First-principles data

compound & symmetry & functional & remark & result \\
\hline
Li5Mn6O12 & P1 & r²SCAN+U & - & m* of holes at 4° from the a-axis 1.7 m0; hole effective mass m_h* at 8° from the b* axis 20 m0; hole effective mass m_h* at 20° from [001] 35 m0 \\
AlCuMg₃PdY₃ & P6̄, #174 & r2SCAN meta-GGA & - & interband imaginary permittivity ε″ at 0.5 eV 62; interband imaginary permittivity ε″ at 0.75 eV 56; interband imaginary permittivity ε″ at 1 eV 30; interband imaginary permittivity ε″ at 1.25 eV 25; interband imaginary permittivity ε″ at 1.5 eV 27; interband imaginary permittivity ε″ at 2 eV 20 \\
Al₆F₃₄Na₂Sr₇ & C2/m, #12 & r2SCAN meta-GGA & - & hull distance 0.0 meV/atom; cohesive energy per atom 5.34 eV per atom; ρ 3.96 g/cm³ \\
C₁₂La₂₁Mn₈Sn₇ & Fm3̄m, #225 & r2SCAN meta-GGA & With all its spins parallel, the crystal lies 13 meV per spin above this order in r2SCAN, which is far less than in the model. So its spins don't follow the model, and none of these values can be relied on & T_N 232 K; mean-field estimate of the ordering temperature 459 K; Weiss temperature 205 K; total magnon bandwidth W_mag 134 meV; fastest spin-wave speed 18 km s⁻¹ \\
Cl₆Cs₂CuSr & I4/mmm, #139 & r²SCAN+rVV10 & - & m* of holes parallel to the (001) plane 26 m0; hole effective mass along c 3.5 m0 \\
S₈Si₂SrY₂ & Cc, #9 & r2SCAN meta-GGA & - & elastic constant C46 4.6 GPa \\
BaRuSi & Cmcm & r²SCAN+rVV10 & - & real dielectric function ε_1(633 nm) 4.8; Im(ε) at 633 nm 7.7 \\
AuCoPd₄ & Pmmm, #47 & r2SCAN meta-GGA & - & average Bader charge of Co 0.56 e; average Bader charge of Pd -0.11 e; average Bader charge of Au -0.13 e \\
C₃H₅F₅N₂Ti & P1̄, #2 & r²SCAN+rVV10 & - & average Bader volume per Ti atom 6.5 Å3; average Bader volume per C atom 9.9 Å3; average Bader volume per N atom 13.7 Å3; average Bader volume per H atom 4.0 Å3; average Bader volume per F atom 15.5 Å3 \\
Ca₄Ga₅Sc & P4/mmm, #123 & r2SCAN meta-GGA & - & average Bader charge of Ca 1.30 e; average Bader charge of Sc 1.41 e; average Bader charge of Ga -1.32 e \\
Ca2Nb3O8 & C2/m & r2SCAN meta-GGA & - & elastic constant C46 8.1 GPa \\
AsBeNa & P6₃/mmc, #194 & r2SCAN meta-GGA & - & average Bader volume per Na atom 9.6 Å3; average Bader volume per Be atom 3.3 Å3; average Bader volume per As atom 43.2 Å3 \\
Cu₇Rh₃ & C2/m, #12 & r2SCAN meta-GGA & - & average Bader volume per Rh atom 15.3 Å3; average Bader volume per Cu atom 11.0 Å3 \\
LaSe₂Sr & P4/mmm, #123 & r²SCAN+rVV10 & - & shear modulus μ 35.6 GPa; tensile modulus 89.4 GPa; Poisson's ratio 0.26; ρ 5.52 g/cm³; hydrostatic bulk modulus 61.3 GPa; universal anisotropic index 1.7 \\
LiN₄Sr₂Tc & P2₁/m, #11 & r2SCAN meta-GGA & - & effective mass of holes in the b direction 0.91 m0; effective mass of holes at 19° to the ab-plane normal 4.2 m0; m* of holes at 19° from the a-axis 7.5 m0 \\
Ni₃PdSe₆Tl₂ & P3̄m1, #164 & r2SCAN meta-GGA & - & hull distance 18 meV/atom; cohesive energy per atom 3.52 eV per atom; ρ 7.26 g/cm³; formation enthalpy with spin-orbit coupling -0.386 eV per atom \\
CO₄Ti₈ & P4̄m2, #115 & r2SCAN meta-GGA & - & bare Drude plasma energy 2.25 eV; lowest plasmon frequency 13.24 eV; plasmonic FOM (−Re ε/Im ε) at 633 nm 0.32; solar absorptance of an opaque sample 38 %; visible transmittance T_vis at a film thickness of 10 nm 22 %; width of the hyperbolic frequency range 0.00 eV \\
Ga₄Mg₃Zn₂ & C2/m, #12 & r2SCAN meta-GGA & - & elastic constant C11 98.0 GPa; elastic constant C12 47.7 GPa; elastic constant C13 47.5 GPa; elastic constant C22 132 GPa; elastic constant C23 33.0 GPa; elastic constant C33 87.8 GPa \\
Pd4CuAu3 & I4/mmm & r2SCAN meta-GGA & - & average interband ε₂ between 800 and 2500 nm 28 \\
Pd2AuGa & P4/mmm & r2SCAN meta-GGA & - & ΔE_f -0.5 eV per atom \\
LaPd₃Pt₂ & P6/mmm, #191 & r2SCAN meta-GGA & - & real dielectric function ε_1(633 nm) -4.8; Im(ε) at 633 nm 26 \\
Sn2TeS & Pmc21 & r²SCAN+rVV10 & - & electron m* (∥ b) 0.18 m0; electron effective mass along the a axis 0.26 m0; electron effective mass along [001] 0.52 m0 \\
WNi5Rh6 & C2/m & r2SCAN meta-GGA & - & μ_0M 0.48 T; P(E_F) -34 % \\
B₆TaV₂ & P6/mmm, #191 & r2SCAN meta-GGA & - & density of states at the Fermi level with spin-orbit coupling 0.42 per eV per atom; cohesive energy including spin-orbit coupling 6.72 eV per atom \\